Calculated properties

Within HSE12s, the (11-20) surface of Zr4SnPN2 (#187) (5.0 Å thick film) (remark: doubtful: it includes the strain energy of another functional's geometry) is found to have a surface formation energy of 1.72 J/m^2. The (101) surface of Ir3Si (#140) (4.4 Å thick film) was studied in PBEsol, where its surface formation energy equals 2.57 J/m^2. Within HSE06, CuInSiTe4 (#82) is found to have a theoretical largest gap near E_F of 1.898 eV and a theoretical E_LUMO − E_HOMO of 1.898 eV. PtAg3HgCu3 (#47) was studied in r2SCAN, where its theoretical band-gap energy equals 0.00 eV. Within LDA, a sheet of BiSeI (P21/m) (3 layers) is found to have an electron effective mass of 0.18 m₀. Within GFN1-xTB (tight binding), Ag2ClI (#122) is found to have a m_h* (harmonic average over directions) of 1.135 m₀, a G_Hill of 7.13 GPa, a VRH Young's modulus of 20.19 GPa, a single-crystal elastic constant C11 of 44.25 GPa, a single-crystal elastic constant C12 of 35.49 GPa and a single-crystal elastic constant C13 of 37.65 GPa. A neutral missing zinc atom (VZn) (next to 4 Te) in Cd4Zn4S5Te3 (#156) (48-atom simulation cell) was studied in PBEsol (remark: doubtful: the moment doesn't fit the electron count, so bands are partly filled on this k-mesh), where its theoretical E_LUMO − E_HOMO equals 0.000 eV. Within optB86b-vdW, the (001) surface of CaPtGe (#14) (13.9 Å thick film) is found to have a vacuum work function of 4.00 eV. LiH3S2 (#12) was studied in RPA@r²SCAN, where its ΔH_f equals -0.53 eV/atom. Within PET-OMat-S (machine-learned potential), the (110) surface of PdAl2 (#225) (10.4 Å thick film) is found to have a surface formation energy of 1.14 J/m^2. A sheet of Pt2SSe3 (P21/m) (1 layer) was studied in rVV10, where its theoretical minimum direct band gap equals 1.473 eV. Within r2SCAN, the (110) surface of RhNiCuZn (#216) (10.2 Å thick film) (remark: doubtful: the cells may be in different spin or electronic states, so their differences needn't come from the stated change) is found to have an electronic DOS in a window of about ±0.2 eV centered on the Fermi energy of 1.216 states/eV per atom. Within HSE06, TaMoO4 (#109) (remark: doubtful: it includes the strain energy of another functional's geometry) is found to have a ΔH_f of -2.33 eV/atom. Within PBEsol, a neutral missing carbon atom (VC) in Si5C (#164) (36-atom simulation cell) is found to have an electronic DOS in a window of about ±0.4 eV centered on the Fermi energy of 0.203 states/eV per atom. Within PBEsol+DMFT, the (010) surface of CoTi2S4 (C2/m) (6.6 Å film) is found to have a maximum long-time d-shell magnetic moment in the paramagnetic phase of 0.665 μB, a maximum equal-time d-shell moment of 1.544 μB and a mass enhancement factor of 1.666. Within PBEsol, InAlAsSb (Pmmn) is found to have a cell length a of 4.997 angstrom, a unit-cell parameter b of 5.629 angstrom and a c of 6.357 angstrom.